Simulation summary

GdNi3(0001) surface (R-3m), top layer half a layer of Ni, then Gd by r2SCAN meta-GGA → tensile surface stress averaged over directions 3.4 N/m
MnFe(BO3)2(11-1) surface (P-1), top layer 2 O, then MnFeB2O2 by r²SCAN+U → tensile surface stress averaged over directions 3.7 N/m
TlTmTe2 (R-3m), (10-14) surface, ending in Te over TlTm by r²SCAN+rVV10 (remark: 4f levels left out) → tensile surface stress averaged over directions 0.4 N/m
half-Heusler ScAuSn (F-43m), (100) surface, ending in half a plane of Au over ScSn by r2SCAN meta-GGA → tensile surface stress averaged over directions 0.4 N/m